Simulation summary

epitaxial Os strained to the in-plane lattice of Pt(100), 1 monolayer; r2SCAN+rVV10; work function: 5.71 eV; minimum interatomic distance between the first monolayer and substrate Pt: 2.64 Å; Bader partial charge per atom in the first layer: 0.17 e; absolute value of the Hirshfeld-projected spin moment per atom, top layer: 0.57 Bohr magnetons; d-band center of the top layer relative to the Fermi level: -1.55 eV
Hf0.5Zr0.5O2:La (Pca2₁, 6.25% cation-site substitution, 1.56% of O sites vacant for charge balance), (111) film at -3% biaxial strain, one quasi-random Hf15Zr15La2O63 cell; r2SCAN+rVV10; average effective coordination number of O: 3.3; mean interatomic distance from O to its bonded neighbors: 2.119 Å